Simulation summary

The Se_{S} defect in 1T-TaS2 (sublattice concentration 1/18) was studied in PBE+D3(BJ), where its lattice constant a equals 3.334 Å, its lattice constant c equals 5.804 Å, its mean distance from the doped site to its 3 nearest neighbours equals 2.588 Å and its change in volume per atom equals 0.866 %.
Within PBEsol, Si substituting for B (next to 1 N) in B2NP (R3m) (1 in 14) is found to have a lattice constant a of 2.926 Å, a lattice constant c of 14.65 Å, a mean distance from the doped site to its nearest neighbour of 1.750 Å and a change in volume per atom of 3.947 %.